First-principles data

TiNi4S4 (space group I-42m, No. 121)
functional: DFT (PBEsol)
lowest optical phonon at the zone centre (negative if imaginary): 85.81 cm⁻¹

AgC4N3 (space group Ima2, No. 46)
functional: r²SCAN+rVV10
onset of strong absorption (10 per μm): 3.896 eV
reflectance at 589 nm: 11.77 %
refractive index at 589 nm: 2.044
extinction coefficient at 589 nm: 0.000
refractive index at 193 nm: 1.155
extinction coefficient at 193 nm: 0.646

Nb2VNi (space group Ama2, No. 40), -1.6% uniaxial strain along [010]
functional: r2SCAN meta-GGA
volume: 15.0 Å³ per atom

Y2PdAu3Ga4 (space group P-4m2, No. 115), on the lattice of Y2PdCu3Ga4
functional: v2-sregTM
density of states within about 0.2 eV of the Fermi level: 0.445 states/eV per atom